Simulation summary

SiO2 [C2]; PBEsol; shortest distance from Si to its first shell of neighbours: 1.611 Å; longest distance from Si to its first shell of neighbours: 1.643 Å